Formula  Case  Theory  Remark  Result
GaMe3 adsorbed on α-quartz SiO2(10-10) with 7.6 vicinal silanols per nm²  non-dissociative adsorption, θ = 0.76 nm⁻²  ωB97M-V//r²SCAN+rVV10  the same calculation in r2SCAN+rVV10 missed its lab check  adsorption energy (negative if bound) -0.75 eV
AlH3(N(CH3)3) adsorbed on Al/Rh-terminated RhAl(110) precovered with 15.8 Rh per nm²  1.01 nm² cell  rev-vdW-DF2  this method missed its lab check on clean surfaces; an adsorbed state may be short-lived; it may split as it lands  adsorption energy (negative if bound) -3.72 eV
HNMe2 adsorbed on AlN(0001), with OH on three in four of the top Al atoms and H2O on the rest  non-dissociative adsorption, θ = 1.00 nm⁻²  r²SCAN+rVV10  not checked against measurements; the slab has an unscreened polarization field; the surface is metastable, as it has a lower form; at best metastable, as a reacted form is lower in r2SCAN+rVV10  adsorption energy (negative if bound) -0.64 eV
Ni(PF3)4 on Ni/Si-terminated NiSi(111) in the presence of preadsorbed PF3 (1.9 × 10¹⁴ cm⁻²)  1.54 nm² of surface per periodic cell  optB88-vdW//rev-vdW-DF2  the same calculation in rev-vdW-DF2 missed its lab check on clean surfaces  adsorption energy (negative if bound) -0.97 eV; change in adsorption energy from the clean surface (positive if weaker) -0.23 eV
SiCl4 adsorbed on a Si-terminated ZrSi2(021) slab (axes c < a < b)  -  RPBE//rev-vdW-DF2  the same calculation in rev-vdW-DF2 missed its lab check  adsorption energy (negative if bound) 0.21 eV; formation energy (against HCl(g), SiH4(g) and H2(g)) -2.54 eV
WOCl4 adsorbed on Si-terminated tetragonal WSi2(112) precovered with 3.2 N(CH3)2 per nm²  1.24 nm² of surface per periodic cell  optB88-vdW//rev-vdW-DF2  the same calculation in rev-vdW-DF2 missed its lab check on clean surfaces  adsorption energy (negative if bound) -2.38 eV
Al(N(CH3)2)2(iPr-amd) adsorbed on Al-terminated NiAl(100)  iPr-amd: N,N'-diisopropylacetamidinate  optB88-vdW//rev-vdW-DF2  the same calculation in rev-vdW-DF2 missed its lab check  adsorption energy (negative if bound) -3.15 eV; formation energy (against Al(s), CH4(g), NH3(g) and H2(g)) 5.18 eV
CO adsorbate on the Si-terminated (011) surface of PtSi (axis setting b < a < c) precovered with 15.8 Si atoms per nm²  1.58 nm² of surface per periodic cell  RPBE//rev-vdW-DF2  the same calculation in rev-vdW-DF2 missed its lab check on clean surfaces; the surface itself rearranges; the search may have missed a lower arrangement of the layer  adsorption energy (negative if bound) -0.28 eV; change in adsorption energy from the clean surface (positive if weaker) 0.06 eV
MeOH adsorbed on graphite(0001)  non-dissociative adsorption, θ = 0.77 nm⁻²  rev-vdW-DF2//r²SCAN+rVV10  -  adsorption energy (negative if bound) -0.21 eV
NH2 at the β-Si3N4(0001) surface with Cl and NH densities of 6.0 and 6.0 per nm²  non-dissociative adsorption, θ = 0.67 nm⁻²  rev-vdW-DF2//r²SCAN+rVV10  not checked against measurements; at best metastable, as a reacted form is lower in r2SCAN+rVV10  adsorption energy (negative if bound) -0.15 eV
SiMe3Cl adsorbed on bare 4H-SiC(11-20)  non-dissociative adsorption, θ = 0.93 nm⁻²  rev-vdW-DF2//r²SCAN+rVV10  the same calculation in r2SCAN+rVV10 missed its lab check; at best metastable, as a reacted form is lower in r2SCAN+rVV10  adsorption energy (negative if bound) -0.82 eV
SiHMe3 adsorbed on hydroxylated bixbyite Y2O3(111), with 3.1 bridging OH per nm²  coverage 0.52 per nm², intact  r²SCAN+rVV10  not checked against measurements; at best metastable, as a reacted form is lower in r2SCAN+rVV10  adsorption energy (negative if bound) -0.65 eV
N2 adsorption complex on an isolated two-dimensional WS2 single layer  non-dissociative adsorption, θ = 0.72 nm⁻²  r²SCAN+rVV10  not checked against measurements  adsorption energy (negative if bound) -0.09 eV
SiF4 on the clean wurtzite ZnO(10-10) surface  non-dissociative adsorption, θ = 0.75 nm⁻²  ωB97M-V//r²SCAN+rVV10  not checked against measurements  adsorption energy (negative if bound) -1.99 eV
N2H4 on Ge(100)-(2×1) where every dimer carries one OH on one atom and one H on the other, the OH always on the same side of the row  non-dissociative adsorption, θ = 0.78 nm⁻²  RPBE-D3//r²SCAN+rVV10  not checked against measurements  adsorption energy (negative if bound) -0.73 eV
MoI4(ads) on CH3-precovered Mo(110) with a CH3 areal density of 7.1 × 10^14 cm⁻²  1.12 nm² of surface per periodic cell  optB88-vdW//rev-vdW-DF2  the same calculation in rev-vdW-DF2 missed its lab check on clean surfaces; the layer rearranges into a higher form than its reference, and a lower one may exist; an adsorbed state may be short-lived  adsorption energy (negative if bound) -0.94 eV